vitreous Na2Si2O5, reaction Na-O + H2 → Na-H + H-O of one molecule with one Na-O bond, at one 2.41 Å bond picked for a low transition state, with the attacked Na bonded to 4 O, and the leaving O to 1 Si and 4 Na at angles of 76°, 89°, 112° and 137° to the bond by r²SCAN on r²SCAN+rVV10 geometries (remark: barely checked against measurements; a learned potential made the glass; other bonds change too; probably about 0.2 eV too low, to judge by coupled cluster on molecules; the search is unsure in glasses with a metal) -> barrier height ΔE‡ relative to the infinitely separated molecule and glass 1.54 eV
Si42C10O64 model of amorphous silicon oxycarbide containing 9 at.% carbon and no hydrogen, reaction Si-C + CH3OH → Si-OCH3 + H-C of one molecule with one Si-C bond, Si–C 1.95 Å, one bond taken as typical, target Si linked to 2 O and 2 C, outgoing C linked to 4 Si at 96°/103°/127° to the bond by r²SCAN on r²SCAN+rVV10 geometries (remark: barely checked against measurements; the glass is a bond-switching model; probably about 0.2 eV too low, to judge by coupled cluster on molecules) -> barrier height ΔE‡ relative to the infinitely separated molecule and glass 2.23 eV, reaction barrier measured from the molecule's most stable state beside the bond 2.50 eV
amorphous SiBCN with 8% H (modelled as Si28B24N54C8H10), reaction B-N + CH3OH → B-OCH3 + H-N of one molecule with one B-N bond, lowest found in a search over such bonds by rev-vdW-DF2 on r²SCAN+rVV10 geometries (remark: barely checked against measurements; the glass is a bond-switching model; this glass's gap and easiest reactions may be those of defects; probably about 0.2 eV too low, to judge by coupled cluster on molecules; the molecule may have easier ways to react; the attacked bond doesn't fully break) -> barrier height ΔE‡ relative to the infinitely separated molecule and glass -0.75 eV
amorphous Si3N4 with 4.3 F and 4.3 NH per nm², etch step (*N)3SiF + Cl(g) → (*N)2SiClF + *N• (Cl• breaking the Si-N back bond, from the Si side), at a site with one Si that starts bonded to F at 1.58, N at 1.73, N at 1.77 and N at 1.80 Å, whose 1.80 Å bond breaks, 1.16 nm² cell by r²SCAN+rVV10 (remark: this method missed its lab check on barriers; a barrierless path may exist; a lower path may exist; for an etchant aimed at that atom, though a free one may go elsewhere; its edge-sharing tetrahedra may be unusually reactive; one patch of a glass that a learned potential made; one site of one small amorphous model; semilocal DFT tends to lower or remove radicals' barriers; the surface is metastable, as it has a lower form; without the halogen atom's spin-orbit coupling) -> transition-state energy relative to the separated reactants -0.07 eV
vitreous GeS2, reaction S-S + NH3 → S-NH2 + H-S of one molecule with one S-S bond, lowest located in a site search for this bond type by r²SCAN on r²SCAN+rVV10 geometries (remark: barely checked against measurements; a learned potential made the glass; probably about 0.2 eV too low, to judge by coupled cluster on molecules) -> barrier height ΔE‡ relative to the infinitely separated molecule and glass 0.67 eV
Y2O3(111) (bixbyite, Ia-3, fluorinated surface, 3.1 F/nm²), ligand transfer F* + TiCl4 → Cl* + TiFCl3, which hands Cl to a top Y atom (originally bonded to 3 O and 3 F), 1.94 nm² surface cell by HSE06-D3(BJ)//r²SCAN+rVV10 (remark: r2SCAN+rVV10 missed its lab check on barriers; the products lie above the transition state; the saddle covers only part of the step) -> transition-state energy relative to the separated reactants -1.79 eV
amorphous As2Se3, reaction Se-Se + H2O → Se-OH + H-Se of one molecule with one Se-Se bond, at one 2.37 Å bond picked as typical, with the attacked Se bonded to 1 Se and 1 As, and the leaving Se to 1 Se and 1 As at an angle of 101° to the bond by r²SCAN on r²SCAN+rVV10 geometries (remark: barely checked against measurements; a learned potential made the glass; probably about 0.2 eV too low, to judge by coupled cluster on molecules) -> barrier height ΔE‡ relative to the infinitely separated molecule and glass 1.63 eV, reaction barrier measured from the molecule's most stable state beside the bond 1.73 eV
organosilicate glass (SiCOH) with one methyl group to three Si (modelled as Si30C10O55H30), reaction Si-CH3 + CH3OH → Si-OCH3 + CH4 of one molecule with one Si-CH3 bond, at one 1.83 Å bond picked as typical, with the attacked Si bonded to O at 1.61, O at 1.62, O at 1.64 and C at 1.83 Å, and the leaving C to 3 H and 1 Si at angles of 110°, 111° and 112° to the bond by r²SCAN on r²SCAN+rVV10 geometries (remark: barely checked against measurements; the glass is a bond-switching model; probably about 0.2 eV too low, to judge by coupled cluster on molecules) -> barrier height ΔE‡ relative to the infinitely separated molecule and glass 1.83 eV, reaction barrier measured from the molecule's most stable state beside the bond 1.71 eV
amorphous Si4O5N2, reaction Si-O + H2 → Si-H + H-O of one molecule with one Si-O bond, at one 1.69 Å bond picked for a low transition state, with the attacked Si bonded to 3 N and 1 O, and the leaving O to 2 Si at an angle of 94° to the bond by PBE0-D3(BJ) on r²SCAN+rVV10 geometries (remark: barely checked against measurements; a learned potential made the glass; other bonds change too; probably about 0.2 eV too low, to judge by coupled cluster on molecules) -> barrier height ΔE‡ relative to the infinitely separated molecule and glass 1.52 eV, reaction barrier measured from the molecule's most stable state beside the bond 1.62 eV
amorphous hydrogenated silicon carbonitride (a-SiCN:H) containing 21 at.% hydrogen (Si46N32C26H28 model), reaction Si-N + HCl → Si-Cl + H-N of one molecule with one Si-N bond, at one 1.71 Å bond picked for a low transition state and as typical, with the attacked Si bonded to 1 H and 3 N, and the leaving N to 1 H and 2 Si at angles of 92° and 131° to the bond by r²SCAN+rVV10 (remark: barely checked against measurements; the glass is a bond-switching model; this glass's gap and easiest reactions may be those of defects; probably about 0.2 eV too low, to judge by coupled cluster on molecules; the highest of 2 saddles; the attacked bond doesn't fully break) -> barrier height ΔE‡ relative to the infinitely separated molecule and glass -0.42 eV, reaction barrier measured from the molecule's most stable state beside the bond 0.17 eV
dried amorphous SiO2, with strained, exposed Si and 1.4 free OH per nm², reaction O-H* + SiH3(NiPr2) → O-SiH3* + HNiPr2 (first ligand exchange), 1.45 nm² supercell by RPBE//r²SCAN+rVV10 (remark: r2SCAN+rVV10 missed its lab check on barriers; one patch of a glass that a learned potential made) -> transition-state energy relative to the separated reactants 0.94 eV, reverse barrier from the adsorbed products 0.95 eV, effective barrier with desorption included (largest climb from any state to a later one along the reaction path) 0.94 eV
vitreous InGaZnO4, reaction In-O + H2 → In-H + H-O of one molecule with one In-O bond, at a representative 2.26 Å In–O bond, with the attacked In coordinated by 6 O, and the leaving O by 2 Zn and 2 In at 90°, 99° and 132° to that bond by r²SCAN+rVV10 (remark: barely checked against measurements; a learned potential made the glass; probably about 0.2 eV too low, to judge by coupled cluster on molecules; the search is unsure in glasses with a metal; reducing the cations instead may be far more favourable) -> barrier height ΔE‡ relative to the infinitely separated molecule and glass 1.60 eV, reaction barrier measured from the molecule's most stable state beside the bond 0.74 eV
a-Ta2O5 (4.7 OH/nm²), etch step *Ta + *OH + HF(g) → *Ta-F + H2O(g) (HF turning OH into H2O), initial Ta coordination: O at 1.90, O at 1.90, O at 1.90, O at 2.04, O at 2.09, O at 2.10 Å, lateral cell area 1.27 nm² by r²SCAN+rVV10 (remark: not checked against measurements; a higher saddle may lie on the way; one patch of a glass that a learned potential made; the saddle covers only a later part of the step; the surface is metastable, as it has a lower form) -> transition-state energy relative to the separated reactants -0.56 eV
amorphous In2O3, reaction In-O + NH3 → In-NH2 + H-O of one molecule with one In-O bond, at one 2.16 Å bond picked as typical, with the attacked In bonded to 6 O, and the leaving O to 4 In at angles of 100°, 110° and 127° to the bond by r²SCAN on r²SCAN+rVV10 geometries (remark: barely checked against measurements; a learned potential made the glass; other bonds change too; probably about 0.2 eV too low, to judge by coupled cluster on molecules; the search is unsure in glasses with a metal) -> barrier height ΔE‡ relative to the infinitely separated molecule and glass 2.92 eV
vitreous GeSe, reaction Ge-Ge + HF → Ge-F + H-Ge of one molecule with one Ge-Ge bond, at one 2.5 Å bond picked for a low product, with the attacked Ge bonded to 3 Se and 1 Ge, and the leaving Ge to 4 Ge at angles of 82°, 107° and 112° to the bond by r²SCAN+rVV10 (remark: barely checked against measurements; a learned potential made the glass; probably about 0.2 eV too low, to judge by coupled cluster on molecules) -> barrier height ΔE‡ relative to the infinitely separated molecule and glass 1.22 eV, reaction barrier measured from the molecule's most stable state beside the bond 1.17 eV
vitreous TeO2, reaction Te-O + H2O → Te-OH + H-O of one molecule with one Te-O bond, attack at the Te of one TeO4 unit, 2.13 Å bond taken as typical, leaving O shared by 2 Te with a bridging angle of 132° by r²SCAN+rVV10 (remark: barely checked against measurements; a learned potential made the glass; probably about 0.2 eV too low, to judge by coupled cluster on molecules) -> barrier height ΔE‡ relative to the infinitely separated molecule and glass 1.03 eV
amorphous SrTiO3, reaction Ti-O + NH3 → Ti-NH2 + H-O of one molecule with one Ti-O bond, lowest found in a search over such bonds by rev-vdW-DF2 on r²SCAN+rVV10 geometries (remark: barely checked against measurements; a learned potential made the glass; probably about 0.2 eV too low, to judge by coupled cluster on molecules; the search is unsure in glasses with a metal; the attacked bond doesn't fully break) -> barrier height ΔE‡ relative to the infinitely separated molecule and glass 0.31 eV
Si28B6P4O75 glass (a borophosphosilicate with Si, B and P in the atomic proportions 14:3:2), reaction Si-O + HBr → Si-Br + H-O of one molecule with one Si-O bond, arithmetic mean across 3 typical bonds by PBE0-D3(BJ) on r²SCAN+rVV10 geometries (remark: barely checked against measurements; the glass is a bond-switching model; probably about 0.2 eV too low, to judge by coupled cluster on molecules; at some sites the attacked bond doesn't fully break) -> barrier height ΔE‡ relative to the infinitely separated molecule and glass 1.72 eV, reaction barrier measured from the molecule's most stable state beside the bond 2.05 eV
vitreous MgAl2O4, reaction Al-O + HF → Al-F + H-O of one molecule with one Al-O bond, lowest located in a site search for this bond type by PBE0-D3(BJ) on r²SCAN+rVV10 geometries (remark: barely checked against measurements; a learned potential made the glass; probably about 0.2 eV too low, to judge by coupled cluster on molecules; the search is unsure in glasses with a metal; the molecule may have easier ways to react; the attacked bond doesn't fully break; a higher saddle may lie on the way) -> barrier height ΔE‡ relative to the infinitely separated molecule and glass -0.37 eV
vitreous Al3O3N, reaction Al-O + NH3 → Al-NH2 + H-O of one molecule with one Al-O bond, at one 1.78 Å bond picked for a low transition state and for a low product, with the attacked Al bonded to 4 O and 1 N, and the leaving O to 3 Al at angles of 131° and 134° to the bond by PBE0-D3(BJ) on r²SCAN+rVV10 geometries (remark: barely checked against measurements; a learned potential made the glass; other bonds change too; probably about 0.2 eV too low, to judge by coupled cluster on molecules; the search is unsure in glasses with a metal; the attacked bond doesn't fully break) -> barrier height ΔE‡ relative to the infinitely separated molecule and glass 0.96 eV
hydrogenated a-SiC containing 42 atom % H (Si40C44H60 supercell), reaction Si-CH3 + CH3OH → Si-OCH3 + CH4 of one molecule with one Si-CH3 bond, at a representative 1.86 Å Si–C bond, with the attacked Si coordinated by 4 C, and the leaving C by 3 H and 1 Si at 107°, 113° and 114° to that bond by r²SCAN on r²SCAN+rVV10 geometries (remark: barely checked against measurements; the glass is a bond-switching model; probably about 0.2 eV too low, to judge by coupled cluster on molecules) -> barrier height ΔE‡ relative to the infinitely separated molecule and glass 3.23 eV, reaction barrier measured from the molecule's most stable state beside the bond 2.60 eV
non-crystalline SiOₓ of composition x = 1.5 (Si44O66 cell), reaction Si-O + H2 → Si-H + H-O of one molecule with one Si-O bond, lowest located in a site search for this bond type by PBE0-D3(BJ) on r²SCAN+rVV10 geometries (remark: barely checked against measurements; the glass is a bond-switching model; probably about 0.2 eV too low, to judge by coupled cluster on molecules) -> barrier height ΔE‡ relative to the infinitely separated molecule and glass 1.78 eV
fluorosilicate glass (SiOF) with 7% F (modelled as Si36F8O68), reaction Si-O + HBr → Si-Br + H-O of one molecule with one Si-O bond, at one 1.62 Å bond picked for a low transition state, with the attacked Si bonded to 1 F and 3 O, and the leaving O to 2 Si at an angle of 122° to the bond by r²SCAN on r²SCAN+rVV10 geometries (remark: barely checked against measurements; the glass is a bond-switching model; probably about 0.2 eV too low, to judge by coupled cluster on molecules; the attacked bond doesn't fully break) -> barrier height ΔE‡ relative to the infinitely separated molecule and glass 1.28 eV, reaction barrier measured from the molecule's most stable state beside the bond 0.93 eV
SiO2 (amorphous, Si:OH = 6:1, model formula Si36O75H6), reaction Si-O + CH3OH → Si-OCH3 + H-O of one molecule with one Si-O bond, one site chosen for a low-lying TS, d(Si–O) = 1.63 Å, ∠Si–O–Si = 136°, 4 O on the attacked Si, 2 Si on the leaving O by PBE0-D3(BJ) on r²SCAN+rVV10 geometries (remark: barely checked against measurements; the glass is a bond-switching model; probably about 0.2 eV too low, to judge by coupled cluster on molecules) -> barrier height ΔE‡ relative to the infinitely separated molecule and glass 0.45 eV
vitreous Al2SiO5, reaction Al-O + HBr → Al-Br + H-O of one molecule with one Al-O bond, attack at Al 5-fold coordinated by O, leaving O 3-fold coordinated by Al at 124° and 127° to the reacting bond, one 1.92 Å bond chosen for low TS and product energies by rev-vdW-DF2 on r²SCAN+rVV10 geometries (remark: barely checked against measurements; a learned potential made the glass; probably about 0.2 eV too low, to judge by coupled cluster on molecules; the search is unsure in glasses with a metal) -> barrier height ΔE‡ relative to the infinitely separated molecule and glass -0.11 eV, reaction barrier measured from the molecule's most stable state beside the bond 0.42 eV
vitreous La2O3, reaction La-O + H2 → La-H + H-O of one molecule with one La-O bond, lowest located in a site search for this bond type by PBE0-D3(BJ) on r²SCAN+rVV10 geometries (remark: barely checked against measurements; a learned potential made the glass; probably about 0.2 eV too low, to judge by coupled cluster on molecules; the search is unsure in glasses with a metal; not counting bonds whose product is barely a minimum; the attacked bond doesn't fully break) -> barrier height ΔE‡ relative to the infinitely separated molecule and glass 0.05 eV
phosphosilicate glass (P/Si molar ratio 0.125, simulated as Si32P4O74), reaction P=O + H2 → P(H)-OH of one molecule with one P=O bond, at one representative 1.45 Å bond, attacked P with P–O bond lengths of 1.45, 1.57, 1.57 and 1.58 Å, double-bonded O bound to 1 P by r²SCAN+rVV10 (remark: barely checked against measurements; the glass is a bond-switching model; probably about 0.2 eV too low, to judge by coupled cluster on molecules) -> barrier height ΔE‡ relative to the infinitely separated molecule and glass 2.24 eV, reaction barrier measured from the molecule's most stable state beside the bond 2.35 eV
(111) surface of silicon with one Br atop every top-layer Si atom, etch step (*Si)3SiBr + Cl(g) → Si-Cl-Si, with the radical bridging the two atoms whose bond has parted (Cl• breaking the Si-Si back bond), 1.15 nm² surface cell by HSE06-D3(BJ)//r²SCAN+rVV10 with a ωB97M-V cluster correction (remark: r2SCAN+rVV10 missed its lab check on barriers; a higher saddle may lie on the way; a lower path may exist; any barrier to the etchant's arrival is left out; semilocal DFT tends to lower or remove radicals' barriers; the saddle covers only a later part of the step; without the halogen atom's spin-orbit coupling) -> transition-state energy relative to the separated reactants 0.75 eV
vitreous WO3, reaction W-O + H2 → W-H + H-O of one molecule with one W-O bond, typical W–O bond (1.69 Å) whose attacked W has 5 O neighbours and whose leaving O has 1 W neighbours by rev-vdW-DF2 on r²SCAN+rVV10 geometries (remark: barely checked against measurements; a learned potential made the glass; its cells are open ones, with large voids; probably about 0.2 eV too low, to judge by coupled cluster on molecules; the search is unsure in glasses with a metal; reducing the cations instead may be far more favourable; the attacked bond doesn't fully break) -> barrier height ΔE‡ relative to the infinitely separated molecule and glass 1.75 eV, reaction barrier measured from the molecule's most stable state beside the bond 1.80 eV
vitreous TiO2, reaction Ti-O + CH3OH → Ti-OCH3 + H-O of one molecule with one Ti-O bond, lowest located in a site search for this bond type by PBE0-D3(BJ) on r²SCAN+rVV10 geometries (remark: barely checked against measurements; a learned potential made the glass; probably about 0.2 eV too low, to judge by coupled cluster on molecules; the search is unsure in glasses with a metal; the molecule may have easier ways to react; the attacked bond doesn't fully break) -> barrier height ΔE‡ relative to the infinitely separated molecule and glass 0.11 eV
vitreous Si2N2O, reaction Si-O + H2S → Si-SH + H-O of one molecule with one Si-O bond, one site picked for a low-lying TS, d(Si–O) = 1.63 Å, ∠Si–O–Si = 122°, attacked Si bound to 3 O + 1 N, leaving O to 2 Si by r²SCAN on r²SCAN+rVV10 geometries (remark: barely checked against measurements; a learned potential made the glass; probably about 0.2 eV too low, to judge by coupled cluster on molecules; the attacked bond doesn't fully break) -> barrier height ΔE‡ relative to the infinitely separated molecule and glass 1.62 eV, reaction barrier measured from the molecule's most stable state beside the bond 1.14 eV
amorphous GeSe2, reaction Se-Se + HCl → Se-Cl + H-Se of one molecule with one Se-Se bond, at one 2.44 Å bond picked as typical, with the attacked Se bonded to 1 Ge and 1 Se, and the leaving Se to 1 Ge and 1 Se at an angle of 93° to the bond by PBE0-D3(BJ) on r²SCAN+rVV10 geometries (remark: barely checked against measurements; a learned potential made the glass; other bonds change too; probably about 0.2 eV too low, to judge by coupled cluster on molecules; the gap nearly closes, so one determinant may be unreliable) -> barrier height ΔE‡ relative to the infinitely separated molecule and glass 1.90 eV, reaction barrier measured from the molecule's most stable state beside the bond 2.38 eV